Within PBE0-D3(BJ)//ωB97X-D3(BJ), the gas-phase ion-pair formation e⁻ + HfH(vinyl)3 → HfH(vinyl)2⁺ + C2H3⁻ + e⁻ (remark: not checked against measurements) is found to have an Eth (thermochemical, 0 K) of 9.31 eV. monoclinic Mg3Ba2Si4 (C2/m) (r2SCAN-relaxed structure, b < a < c) was studied in HSE06 + Boltzmann transport with a constant mean free path (remark: the same calculation in r2SCAN missed its lab check), where its Hall carrier density at 295 K from the absolute value of the average Hall coefficient equals 0.632 ×10²² cm⁻³ and its 295 K Hall mobility per nm of MFP equals 0.940 cm²/(V s). The reaction C11H19O2* + H2 → Hthd + H* at a full inhibitor layer of 2,2,6,6-tetramethyl-3,5-heptanedione (enol) (bound by Hthd → C11H19O2* + ½ H2; 1.3 per nm²) on bare copper(111) (surface cell area 1.48 nm²) was studied in r²SCAN+rVV10, where its H–O separation at the saddle point for the bond that forms equals 1.22 Å, its interatomic H–H distance at the TS for a bond that breaks equals 1.04 Å, its O-Cu interatomic distance at the TS geometry (min. of 5 bonds broken in the reaction) equals 2.02 Å, its longest oxygen–copper distance in the transition state among the 5 such bonds broken in the reaction equals 3.70 Å, its lower bound for the imaginary normal-mode frequency of the first-order saddle point equals 1068 cm^-1 and its zero-point energy difference between the transition state and the separated reactants equals 0.06 eV. Within ωB97M-V/SMD//B3LYP-D4, the Ge-Ge bond-breaking attack of HF2⁻(aq) on the GeH(GeH3)F-GeH3 cluster model of germanium (with 3 extra explicit water molecules and 1 M etchant, via an associative route) (remark: this method missed its lab check; the change with temperature is unreliable; ωB97M-V's barriers for Ge and SiGe are far above those from measured etch rates) is found to have a maximum Gibbs energy rise from the reactants or any minimum to a later transition state at 80 °C of 146.2 kJ mol⁻¹ and a log10 of the per-bond transition state theory rate in s⁻¹ at 80 °C in 1 M etchant of -8.8. Within ωB97M-V//ωB97X-D3(BJ), the gas-phase dissociation BH2(OMe)⁺ → BH(OMe) + H⁺ (remark: not checked against measurements) is found to have a fragmentation energy at 0 K of 7.63 eV. Within r²SCAN+rVV10//rev-vdW-DF2, CH3OH adsorbed on the Ni/Si-terminated NiSi(111) surface (remark: the same calculation in rev-vdW-DF2 missed its lab check on binding energies) is found to have a G_ads (harmonic), 10 Pa, 200 °C of 0.18 eV, a G_ads (harmonic), 10 Pa, 300 °C of 0.42 eV and a G_ads (harmonic), 10 Pa, 400 °C of 0.66 eV. An O atom (of a hydroxyl; neighbours Ga at 2.00 Å (which has 5 O), Zn at 2.04 Å (5 O), In at 2.31 Å (5 O); H at 0.972 Å; 0.97 Å from the defect) at interstitial H (charge -1; as a hydroxyl; nearest metals Ga at 2.3 Å, Ga at 2.4 Å, Zn at 2.4 Å, In at 2.6 Å and Zn at 2.7 Å) in a-InGaZnO4 was studied in LAK ΔSCF on r²SCAN geometries (remark: a learned potential made the glass; it may ionize in a larger cell; metals trap two of the electrons, and in HSE06 such forms are almost never as stable as charge +1; includes a lasting rearrangement of the glass; without the cell's charged background, about 0.2 eV higher per unit of positive charge), where its O 1s binding energy relative to the average for oxygen in the defect-free film equals 0.90 eV. Within DD-r²SCAN, Te at the O position (TeO) in monoclinic HfO2 (lowest formation energy configuration for each q) (remark: not checked against measurements) is found to have an Ω_rel for q = +2 with EF at the valence-band maximum of 13.9 Å³, a relaxation volume for q = +2, EF at the CBM of 16.4 Å³, a change in formation energy per unit tensile biaxial strain in the (001) plane for charge state +2 with the Fermi level at the valence band maximum of -391 meV/% and a strain derivative of the defect formation energy under uniaxial tension along [100], charge state +2, Fermi level at the VBM of -71 meV/%. tBuOH adsorbed on amorphous Al2O3 with 7.2 OH per nm² (coverage 0.90 per nm², intact) was studied in RPBE-D3//r²SCAN+rVV10 (remark: not checked against measurements; one small patch, and a learned potential made the glass; the surface is metastable, as it has a lower form), where its binding energy to the surface (negative if bound) equals -1.01 eV. Within PBEsol (partly with r²SCAN force constants) + T-matrix and Boltzmann transport, In at the C position (InC) in 3C-SiC (F-43m) (charge state +2, 3 unpaired electrons, free-carrier scattering neglected, defect concentration 1 × 10²⁰ cm⁻³) (remark: the same calculation in r2SCAN missed its lab check on dopants that give free carriers; leaves out scattering by the defect's spin or reorientation; may not be converged in the phonon mesh; from a small supercell, whose images affect the defect strongly) is found to have a κ_lat at 300 K with the defects modeled as pure mass disorder of 182 W m-1 K-1. An O atom (bonded to 1 In, 1 Ga and 1 Zn; 3.79 Å from the defect) at an O vacancy (charge +2; the missing O was bonded to 2 In and 1 Zn; nearest metals In at 2.3 Å, In at 2.6 Å, Zn at 2.8 Å, Ga at 2.9 Å and Ga at 3.4 Å) in amorphous In-Ga-Zn oxide (In:Ga:Zn = 3:2:1) was studied in DFT (r2SCAN) (remark: not checked against measurements; a learned potential made the glass; without the cell's charged background, about 0.2 eV higher per unit of positive charge; with the core hole its sign may differ), where its initial-state O 1s core-level binding energy shift relative to the O average in the defect-free film equals -0.93 eV and its defect-induced initial-state shift in the O 1s binding energy of the same atom equals -0.05 eV. Within r²SCAN on HSE06 geometries, Cl at the N position (ClN) in wurtzite AlN (P63mc) (charge -1, spin 1/2, about Cs symmetry, nucleus: Al with 4 N at 1.83 to 1.90 Å, 5.22 Å from the atom with the most spin, mean of 4 alike) (remark: the isotropic part lacks core polarization) is found to have an isotropic component of the aluminum-27 hyperfine interaction of 19.7 MHz and a ²⁷Al anisotropic hyperfine constant b (A∥ = a + 2b) of 1.00 MHz. Within PBE0-D3(BJ)//ωB97X-D3(BJ), the gas-phase dissociation Mo(NtBu)F2 → Mo(NtBu)F + F (remark: not checked against measurements) is found to have a BDE(0 K) of 5.21 eV. Within DFT (r2SCAN), hydrogen interstitial (H_i) in a-In-Ga-Zn-O with In:Ga:Zn = 10:1:1 (average over samples, Fermi energy at the conduction band bottom, with respect to ½H2) (remark: a learned potential made the glass; the activation energy is too high, to judge by measurements) is found to have a formation plus migration energy for long-range diffusion, from the lowest-energy site, charge state +1 of -0.31 eV. Within LC-ωPBE-D3(BJ)/SMD//B3LYP-D4, the aqueous oxidation of the Ge-Ge bond of GeH2(GeH3)-GeH3 (a cluster model of germanium) by H2O2 with HCl (3 extra waters included explicitly, relative to the preassociated etchant at 1 M, single-step oxidation path) (remark: this method missed its lab check; ωB97M-V's barriers for Ge and SiGe are far above those from measured etch rates) is found to have a maximum Gibbs energy rise from the reactants or any minimum to a later transition state at 25 °C of 182.1 kJ mol⁻¹ and a log10(k_Eyring/s⁻¹) per bond at 25 °C with 1 mol/L pre-associated etchant of -19.1. the loss of one H atom from adsorbed CH2NC to the Mo(111) surface, leaving CHNC* and H* was studied in rev-vdW-DF2 (remark: not checked against measurements), where its ΔE of reaction with adsorbates at infinite separation equals -0.32 eV.